HSE06 on r2SCAN geometries predicts that a Zn atom (bonded to 4 O at 1.89 to 2.07 Å) in amorphous InGaZnO4 (a-InGaZnO4) (pristine structure from quench run 3) (remark: such values missed their lab check; a learned potential made the glass) has a C_Q (e²qQ/h) of ⁶⁷Zn of -25.8 MHz. r2SCAN+rVV10//rev-vdW-DF2 gives W2N in R-3m (remark: not checked against measurements) a Gibbs formation energy at 200 °C under 1 bar N2, from solid W, harmonic phonons of -0.123 eV/atom, a Gibbs formation energy at 300 °C under 1 bar N2, from solid W, harmonic phonons of -0.094 eV/atom and a Gibbs formation energy at 400 °C under 1 bar N2, from solid W, harmonic phonons of -0.066 eV/atom. ωB97M-V//ωB97X-D3(BJ) gives the reaction MoCl5(SH)⁺(g, rearranged) → MoCl4(SH)(g) + Cl⁺(g) (remark: not checked against measurements) a dissociation energy at 0 K of 6.24 eV. rev-vdW-DF2 gives the reaction Rh(CH3)(PF3)2* → Rh(PF3)2* + CH3* on Al/Rh-terminated RhAl(110) (remark: this method puts whole depositions too far uphill) a reaction energy with each species adsorbed separately of -0.59 eV. PBEsol gives AlAgLi2 in F-43m (at the r2SCAN equilibrium geometry) a ρ₀λ product (constant mean free path approximation) of 8.89 ×10⁻¹⁶ Ω m². r2SCAN+SOC + Boltzmann transport predicts that Pd5Ca in P6/mmm (remark: the same calculation in r2SCAN missed its lab check) has a ρ_ph along the a axis at 373 K of 30.4 uOhm cm, a ρ_ph along the c axis at 373 K of 21.7 uOhm cm and a direction-averaged phonon-limited resistivity at 373 K of 26.8 uOhm cm. r2SCAN+rVV10//rev-vdW-DF2 gives the reaction CHNH* → CNH* + H* on Ni/Si-terminated NiSi(111) (remark: the same calculation in rev-vdW-DF2 missed its lab check) an intrinsic activation energy of the surface step, from the adsorbed reactant of 1.58 eV. PBE0-D3(BJ)//ωB97X-D3(BJ) predicts that the gas-phase reaction CoCp(CO)2 + SiCl(OSiH3)3 → CoCl(CO)2 + Si(OSiH3)3(cyclo[CHCHCHCHCH]) (second reactant: a molecular model of a chloride; surface modeled: silica) (remark: not checked against measurements) has a 298 K reaction enthalpy of 101.2 kJ/mol. ωB97M-V/SMD//B3LYP-D4 predicts that the aqueous cleavage of the Si-O bond of Si(OH)3-OHf(OH)3 (a cluster model of a silicate of Hf) by F⁻ (3 further explicit waters, etchant at 1 mol/L, associative path) (remark: this method missed its lab check; includes the metal's uptake of water; the metal may hold too few waters; forms with a further bridge, which can be much lower, were left out) has a Gibbs free energy of association of the separated reactants into the reactant complex at 25 °C of -49.0 kJ/mol, a ΔG_TS1 relative to the sum of the isolated reactants (Si–F bond making, T = 25 °C) of 14.1 kJ/mol, a Gibbs free energy of the intermediate (adduct) relative to the separated reactants at 25 °C of -21.2 kJ/mol, a ΔG_TS2 relative to the free reactants (Si-O breaking, T = 25 °C) of -2.9 kJ/mol and a Gibbs free energy change from the separated reactants to the product complex at 25 °C of -23.1 kJ/mol. PBEsol (partly with r2SCAN force constants) + T-matrix and Boltzmann transport predicts that a Nb atom occupying a Hf lattice site in m-HfO2 (direction-averaged, defect charge +1, carrier-phonon scattering not included) (remark: the same calculation in r2SCAN missed its lab check on dopants that give free carriers; the defect's scattering is probably a little low; the host's anharmonic force constants fit less well than usual) has a critical defect concentration for a 10% drop in κ_L at room temperature of 2.4e+20 cm^-3. optB88-vdW//r2SCAN+rVV10 predicts that the reaction O-H* + Ru(EtCp)(NC4H4) → O-Ru(EtCp)* + pyrrole (Ru(EtCp)(NC4H4) = (ethylcyclopentadienyl)(pyrrolyl)ruthenium) at a full inhibitor layer of acetic acid (bound by AcOH + OH* → C2H3O2* + H2O; 3.4 per nm²) on a-SiO2 with a surface OH coverage of 4.1 per nm² (cell footprint 1.45 nm²) (remark: not checked against measurements; from a constrained structure, not a true saddle; one patch of a glass that a learned potential made; the slab has a lower form) has a transition-state energy referenced to the reactants at infinite separation of 1.31 eV, an activation energy E_a referenced to the adsorbed state of 2.28 eV and a transition-state destabilization by the inhibitor (positive if raised), inhibited minus uninhibited surface at their respective best sites of 2.08 eV. LAK on r2SCAN geometries predicts that an O atom (bonded to 1 In and 2 Ga; 3.85 Å from the defect) at interstitial H (charge +1; as a hydroxyl; nearest metals Zn at 2.5 Å, Zn at 2.7 Å, Ga at 2.8 Å, In at 2.8 Å and In at 2.9 Å) in amorphous In-Ga-Zn oxide (In:Ga:Zn = 2:2:1) (remark: such values missed their lab check; a learned potential made the glass) has an oxygen-17 quadrupolar coupling C_Q of 4.75 MHz. a mean-field microkinetic model on r2SCAN+rVV10//rev-vdW-DF2 (worse than guessing on published processes) predicts that thermal ALD of ruthenium on Ru(0001) with RuCl4 as the precursor, followed by CH3CH2I and then H2 (doses: 10 Pa for 2 s then 100 Pa for 10 s then 100 Pa for 10 s, with 5 s purges) (remark: this model missed its lab check; the precursor may be bound too weakly, as this method favours another spin) has a lowest deposition temperature within the ALD window, scanned from 50 to 400 °C of 200 °C and a high-temperature end of the ALD window for a scan from 50 to 400 °C of 300 °C. r2SCAN gives LaTe2 in Pma2 (r²SCAN geometry, b < a < c setting) (remark: without dispersion, so weakly bound layers or chains may lie too far apart; its Fermi surface is small, so slight doping could change this greatly) an a-axis ρ₀λ figure of merit in the constant-mean-free-path approximation of 293 ×10⁻¹⁶ Ω m², a (ρ₀λ)_b, constant mean free path of 527 ×10⁻¹⁶ Ω m², a resistivity–mean free path product for transport along c, constant-λ approximation of 2460 ×10⁻¹⁶ Ω m² and a ρ_0λ from the directionally averaged conductivity in the constant-mean-free-path approximation of 525 ×10⁻¹⁶ Ω m². r2SCAN+rVV10 predicts that one Nb atom on free-standing monolayer 1H-MoS2 with two S vacancies, one in each face and as close as they can be (where it lands) has a Q_B(Nb) of 0.92 e, a Hirshfeld spin population of Nb, N↑ − N↓ of 0.03 μB, a total spin magnetic moment of 1 μB, a distance of closest approach between Nb and Mo atoms of 2.51 Å and a distance of closest approach between Nb and S atoms of 2.62 Å. r2SCAN-D4//ωB97X-D3(BJ) predicts that the gas-phase dissociative ionization e⁻ + ZrCpH3 → ZrCpH2⁺ + H + 2 e⁻ (remark: not checked against measurements) has a thermochemical onset at 0 K of 9.30 eV. r2SCAN+rVV10 gives the etch step *WBr + *Br → WBr2(g) (the W is an adatom, and takes Br from the terrace) on W(110) with 3.5×10¹⁴ Br/cm² on its terrace (simulation cell with a 1.13 nm² cross-section parallel to the surface) (remark: not checked against measurements; the open-shell product is less sure) a reaction energy including product desorption of 6.97 eV and a product desorption energy of 7.04 eV. PBEsol (partly with r2SCAN force constants) + T-matrix and Boltzmann transport gives W on In's site in zinc-blende InP in F-43m (charge +1, 2 unpaired electrons, no free-carrier scattering, 1e20 defects/cm³) (remark: the same calculation in r2SCAN missed its lab check on dopants that give free carriers; the defect's scattering is probably a little low; leaves out scattering by the defect's spin or reorientation) a mean phonon-defect scattering rate τ⁻¹ at 0.5 THz from the force-constant perturbation V_K alone of 0.014 ns⁻¹, a mean phonon-defect scattering rate τ⁻¹ at 1 THz from the force-constant perturbation V_K alone of 0.78 ns⁻¹, a mean phonon-defect scattering rate τ⁻¹ at 1.5 THz from the force-constant perturbation V_K alone of 16 ns⁻¹, a mean phonon-defect scattering rate τ⁻¹ at 2 THz from the force-constant perturbation V_K alone of 50 ns⁻¹ and a mean phonon-defect scattering rate τ⁻¹ at 3 THz from the force-constant perturbation V_K alone of 7.0 ns⁻¹. r2SCAN+rVV10 predicts that monoclinic (P21/c) ZrO2 with Lu on 12.5% of the cation sites and Nb on 12.5% of the cation sites (stress-free, one quasi-random Zr24Lu4Nb4O64 cell) (remark: not checked against measurements) has a mean optical dielectric constant of 5.01. dielectric-dependent range-separated hybrid r2SCAN gives Ge on Sn's site beside a vacancy of S in free-standing monolayer 1T-SnS2 (remark: such values missed their lab check) a transition level ε(2+/+) measured from the VBM of 1.50 eV, a transition level ε(2+/+) measured down from the CBM of 2.08 eV, a defect level ε(+2/+1) with respect to the vacuum level of -6.52 eV, a transition level ε(+/0) measured from the VBM of 1.89 eV, a transition level ε(+/0) measured down from the CBM of 1.69 eV and a defect level ε(+1/0) with respect to the vacuum level of -6.13 eV. RPBE predicts that an interstitial F atom in Ni in Fm-3m (ferromagnetic state, most favorable site, F–Ni coordination number 4) has a smallest ħω of the three localized F modes in a rigid host lattice of 53 meV, a F vibrational energy ħω (middle of three modes, frozen host lattice) of 53 meV and an energy of the highest of the three local vibrational modes of F in a frozen host lattice of 53 meV. rev-vdW-DF2 gives VO3 in C2/m (remark: has imaginary modes; open d shells are described poorly without a U) a phonon cutoff frequency ν_max, excluding LO–TO splitting of 1481 1/cm, a phonon zero-point energy of 0.073 eV/atom and a vibrational entropy S_vib(298 K), per mol f.u. of 91.0 J/(mol K). RPBE//rev-vdW-DF2 predicts that the Co(C2H5)Cl* fragmentation step giving CoCl* + C2H5* on an Co(0001) slab has an intrinsic activation energy of the surface step, from the adsorbed reactant of 0.56 eV. r2SCAN+rVV10//rev-vdW-DF2 gives the reaction AlClF2* → AlF2* + Cl* on Al-terminated γ-TiAl(110) (remark: the same calculation in rev-vdW-DF2 missed its lab check; the slab's lower magnetic state isn't used) an intrinsic activation energy of the surface step, from the adsorbed reactant of 0.58 eV and an apparent activation barrier, referenced to the gas-phase reactant of -1.90 eV. scalar-relativistic r2SCAN predicts that the isolated neutral O–P diatomic system (for the lowest-energy unrestricted determinant found) has a net number of unpaired electrons at 0.1 Å of 3, a net number of unpaired electrons at 0.125 Å of 3, a net number of unpaired electrons at 0.15 Å of 1, a net number of unpaired electrons at 0.2 Å of 1, a net number of unpaired electrons at 0.25 Å of 1 and a net number of unpaired electrons at 0.3 Å of 1. r2SCAN+rVV10 predicts that one Kr atom in amorphous Al2O3 (at one cell's bottleneck, in a ring of 5 Al and 5 O atoms, centred 1.56 Å from the nearest atom of the undisturbed glass, closest contact Kr to O 2.46 Å) (remark: not checked against measurements; a learned potential made the glass; bonds of the glass change; one of the path's saddles is unconfirmed, so the barrier may be too low; a lower path may be missing; the top is approximate, as no saddle converged) has a permeation energy barrier ΔE_perm (top of the easiest pathway through the glass, with the free gas as zero) of 6.41 eV, an E_TS − E_min for diffusion (TS: highest point of the easiest path through the glass, min: lowest-energy site) of 5.15 eV and a ZPVE contribution to the permeation energy barrier of 0.03 eV. HSE06 predicts that Mg/Ta co-substituted wurtzite GaN with cation-site fractions of 33.3% Mg and 16.7% Ta (zero stress, one Ga24Mg16Ta8N48 special quasirandom structure (SQS), single-domain) (remark: the same calculation in r2SCAN+rVV10 missed its lab check) has a piezoelectric charge constant d33 of 12.2 pm/V, a piezoelectric charge constant d31 of -4.1 pm/V, a piezoelectric charge constant d15 of -2.4 pm/V and an effective piezoelectric coefficient d33,f of a clamped film along c of 8.24 pm/V. LAK on r2SCAN geometries predicts that an O atom (of a hydroxyl; neighbours In at 2.24 Å (which has 6 O), In at 2.26 Å (6 O), In at 2.27 Å (6 O); H at 0.996 Å; 1.0 Å from the defect) at interstitial H (charge -1; as a hydroxyl; nearest metals In at 2.9 Å, In at 2.9 Å, In at 2.9 Å, In at 3.0 Å and In at 3.0 Å) in amorphous In2O3 (a-In2O3) (remark: such values missed their lab check; a learned potential made the glass; it may ionize in a larger cell; metals trap two of the electrons, and in HSE06 such forms are almost never as stable as charge +1; includes a lasting rearrangement of the glass) has an oxygen-17 quadrupolar coupling C_Q of -5.11 MHz and an electric field gradient asymmetry parameter of 0.15. PBEsol on rescaled r2SCAN geometries gives a freestanding 1.16 nm thick membrane with (100) surface orientation, made of Ta in Im-3m (7-layer slab at 300 K, current in the [011] direction) (remark: not checked against measurements) a ballistic conductance divided by width (G_b/W) of 16.0 G₀/nm, a Sharvin conductance per unit cross section G_Sh/A of 1.08 ×10¹⁵ S/m², a ballistic conductance per unit area relative to bulk of 0.601 and a conductivity relative to bulk at the same constant relaxation time of 0.467. LAK on r2SCAN geometries predicts that a Zn atom (bonded to 4 O at 1.93 to 2.00 Å) (the higher in coupling of 2 such) in a-In-Zn-O (cation ratio In:Zn = 1:5) (pristine structure from quench run 2) (remark: such values missed their lab check; a learned potential made the glass) has a C_Q (e²qQ/h) of ⁶⁷Zn of 15.4 MHz. HSE06 (partly with r2SCAN force constants) + T-matrix and Boltzmann transport predicts that a W atom occupying a C lattice site in beta-SiC (1E20 defects/cm3 of charge +2, W relaxes away from the ideal site, phonon scattering by carriers not included) (remark: the same calculation in r2SCAN missed its lab check on dopants that give free carriers; the defect's scattering is probably a little low; may not be converged in the phonon mesh; from a small supercell, whose images affect the defect strongly) has a κ_lat(200 K) of 157 W/(m·K), a κ_lat(400 K) of 115 W/(m·K) and a κ_lat(600 K) of 91.5 W/(m·K). r2SCAN on r2SCAN+rVV10 geometries predicts that a free-standing (100) film of 8 cation layers cut from tetragonal (P42/nmc) Hf0.5Zr0.5O2 (indexed on a 3.6 × 3.6 × 5.2 Å cell, Hf and Zr in alternate planes, at +1.5% biaxial strain, bare) (remark: not checked against measurements) has a bulk energy difference ΔE (equally strained parent crystal minus unstrained monoclinic P21/c) of 120.3 meV per cation.